Simulation summary

r²SCAN gives Mo2NbW (#216) a nearest neighbours (Nb–Mo) of 2.76 Å, a nearest neighbours (Nb–W) of 2.76 Å and a nearest neighbours (W–Mo) of 2.76 Å.
r²SCAN gives La6C2NSe3 (C2/m) a shear modulus of 46.6 GPa, a Young's modulus of 119 GPa, a Poisson ratio of 0.28, a density of 6.33 g/cm³, a hydrostatic bulk modulus of 88.0 GPa and a universal anisotropy index of 0.46.
r2SCAN+rVV10 predicts that Br5C2La4 (#71) has an elastic constant (C11) of 79.0 GPa, an elastic constant (C12) of 37.4 GPa, an elastic constant (C13) of 4.3 GPa, an elastic constant (C22) of 84.0 GPa, an elastic constant (C23) of 10.4 GPa and an elastic constant (C33) of 75.8 GPa.
r2SCAN+rVV10 predicts that B3FrH8 (#63) has a distance to the next valence band of 0.00 eV.
HSE gives Ag2Cl4Pb (#12) a calculated least direct gap of 4.05 eV, a calculated band gap with spin-orbit coupling of 3.60 eV and a calculated least direct gap with spin-orbit coupling of 3.76 eV.
r²SCAN gives Cl2O6Pb2PdSe2 (#14) a field gradient Vzz (Pb) of 12.5 ×10²¹ V/m², a field gradient's asymmetry (Pb) of 0.37, a field gradient Vzz (Se) of -35.0 ×10²¹ V/m², a field gradient's asymmetry (Se) of 0.11, a field gradient Vzz (Cl) of 14.7 ×10²¹ V/m² and a field gradient's asymmetry (Cl) of 0.10.
r2SCAN+rVV10 predicts that Bi2La2Y (#127) has a log moment slope with log volume of 3.39 and a hydrostatic bulk modulus of 53.9 GPa.
r²SCAN predicts that CuZnP4O12 (C2/c) has a formation energy of -2.09 eV per atom.